Simulation summary

V2IrC (No. 194); r²SCAN; crystallographic density Dx: 11.16 g/cm^3; formation energy with respect to competing phases: 11 meV/atom; E_coh: 6.62 eV per atom; DOS at the Fermi level: 0.62 per eV per atom
thulium stannate (Tm2Sn2O7) (No. 227); r²SCAN; crystallographic density Dx: 8.36 g/cm^3; formation energy with respect to competing phases: -32 meV/atom
CuAu-ordered Ga0.5Al0.5As (No. 115); r²SCAN+rVV10; crystallographic density Dx: 4.52 g/cm^3; formation energy with respect to competing phases: 4 meV/atom; E_coh: 3.74 eV per atom
Sc2InS (No. 166); r²SCAN; crystallographic density Dx: 4.71 g/cm^3; formation energy with respect to competing phases: 23 meV/atom; E_coh: 4.67 eV per atom; DOS at the Fermi level: 0.50 per eV per atom
9R Li (R-3m); r²SCAN; crystallographic density Dx: 0.55 g/cm^3; formation energy with respect to competing phases: -2 meV/atom; DOS at the Fermi level: 0.46 per eV per atom [experimental value: Li (bc cubic, Im-3m): density 0.534 g/cm³ (293 K)]
ordered Mg0.5Cd0.5Se (No. 122); r²SCAN+rVV10; crystallographic density Dx: 4.51 g/cm^3; formation energy with respect to competing phases: 11 meV/atom; E_coh: 3.22 eV per atom
Pd4Zn (No. 166); r²SCAN; crystallographic density Dx: 11.14 g/cm^3; formation energy with respect to competing phases: 77 meV/atom; E_coh: 3.79 eV per atom; DOS at the Fermi level: 0.72 per eV per atom
LaZrIr (No. 63); r²SCAN; crystallographic density Dx: 9.57 g/cm^3; E_coh: 6.24 eV per atom; DOS at the Fermi level: 0.852 per eV per atom
NaV3(SO4)2(OH)6 (No. 166); r²SCAN+U; crystallographic density Dx: 3.03 g/cm^3; formation energy with respect to competing phases: -22 meV/atom
wolframite-type MgWO4 (P2/c); r²SCAN; crystallographic density Dx: 6.91 g/cm^3; formation energy with respect to competing phases: -99 meV/atom; E_coh: 6.15 eV per atom [experimental value: density 6.89 g/cm³]
β-magnesium molybdate (No. 12); r²SCAN+rVV10; crystallographic density Dx: 3.85 g/cm^3; formation energy with respect to competing phases: 18 meV/atom; E_coh: 5.71 eV per atom
gadolinium oxytelluride (Gd2O2Te) (No. 139); r²SCAN; crystallographic density Dx: 7.95 g/cm^3; formation energy with respect to competing phases: -146 meV/atom; E_coh: 6.39 eV per atom
Sr2TeCl2 (No. 164); r²SCAN+rVV10; crystallographic density Dx: 3.93 g/cm^3; formation energy with respect to competing phases: 16 meV/atom; E_coh: 4.36 eV per atom
Pd2HfIn (No. 225); r²SCAN; crystallographic density Dx: 12.01 g/cm^3; E_coh: 4.99 eV per atom; DOS at the Fermi level: 0.546 per eV per atom
Ba3Tl4Pb7 (No. 12); r²SCAN; crystallographic density Dx: 9.21 g/cm^3; formation energy with respect to competing phases: 24 meV/atom; E_coh: 2.83 eV per atom; DOS at the Fermi level: 0.38 per eV per atom
LiSn4S8 (No. 166); r²SCAN+rVV10; crystallographic density Dx: 4.21 g/cm^3; formation energy with respect to competing phases: 27 meV/atom; E_coh: 3.70 eV per atom; DOS at the Fermi level: 0.18 per eV per atom
GdTa4O12 (No. 6); r²SCAN; crystallographic density Dx: 7.69 g/cm^3; formation energy with respect to competing phases: 98 meV/atom; E_coh: 7.17 eV per atom
Ba3ZnNb2O9 (P-3m1); r²SCAN; crystallographic density Dx: 6.50 g/cm^3; formation energy with respect to competing phases: -24 meV/atom; E_coh: 6.08 eV per atom [experimental value: density 6.511 g/cm³ (1:2 ordered hexagonal perovskite, theoretical density from lattice parameters)]
tetragonal AIS; r²SCAN; crystallographic density Dx: 4.84 g/cm^3; formation energy with respect to competing phases: -31 meV/atom; E_coh: 3.37 eV per atom [experimental value: density 4.97 g/cm³ (chalcopyrite)]
Tl2Mn3Te6 (No. 12); r²SCAN; crystallographic density Dx: 6.66 g/cm^3; formation energy with respect to competing phases: 19 meV/atom; E_coh: 2.91 eV per atom; DOS at the Fermi level: 0.42 per eV per atom
sodium aurate (NaAuO2) (No. 63); r²SCAN; crystallographic density Dx: 7.17 g/cm^3; formation energy with respect to competing phases: 52 meV/atom; E_coh: 3.37 eV per atom
Bi3In3Se8 (No. 166); r²SCAN+rVV10; crystallographic density Dx: 6.35 g/cm^3; formation energy with respect to competing phases: 89 meV/atom; E_coh: 3.12 eV per atom; DOS at the Fermi level: 0.21 per eV per atom
ZrNiAl-type LaPtSn; r²SCAN; crystallographic density Dx: 10.48 g/cm^3; formation energy with respect to competing phases: -69 meV/atom; E_coh: 5.45 eV per atom; DOS at the Fermi level: 0.27 per eV per atom
CaGeSe2 (Pm); r²SCAN+rVV10; crystallographic density Dx: 4.49 g/cm^3; formation energy with respect to competing phases: 37 meV/atom; E_coh: 4.17 eV per atom
Ba2Zr7O16 (No. 148); r²SCAN+rVV10; crystallographic density Dx: 5.93 g/cm^3; formation energy with respect to competing phases: 36 meV/atom; E_coh: 7.39 eV per atom
Sc4Ni2C5 (No. 25); r²SCAN; crystallographic density Dx: 4.57 g/cm^3; formation energy with respect to competing phases: -8 meV/atom; E_coh: 6.30 eV per atom; DOS at the Fermi level: 0.21 per eV per atom
Lu2Y (No. 166); r²SCAN; crystallographic density Dx: 7.89 g/cm^3; formation energy with respect to competing phases: 40 meV/atom; E_coh: 4.22 eV per atom; DOS at the Fermi level: 1.03 per eV per atom
BeIn2O4 (Pnma); r²SCAN; crystallographic density Dx: 6.09 g/cm^3; formation energy with respect to competing phases: 53 meV/atom; E_coh: 4.97 eV per atom
HfZr2N4 (No. 62); r²SCAN; crystallographic density Dx: 8.05 g/cm^3; formation energy with respect to competing phases: -7 meV/atom; E_coh: 7.11 eV per atom
HoPtBi (No. 216); r²SCAN; crystallographic density Dx: 12.75 g/cm^3; formation energy with respect to competing phases: -186 meV/atom; DOS at the Fermi level: 0.02 per eV per atom
Ru6Ga5Ge (Cmmm); r²SCAN; crystallographic density Dx: 10.55 g/cm^3; formation energy with respect to competing phases: 0 meV/atom; E_coh: 4.98 eV per atom; DOS at the Fermi level: 0.79 per eV per atom
Mg2TaN2 (P-3m1); r²SCAN+rVV10; crystallographic density Dx: 6.90 g/cm^3; formation energy with respect to competing phases: 181 meV/atom; E_coh: 5.27 eV per atom; DOS at the Fermi level: 0.29 per eV per atom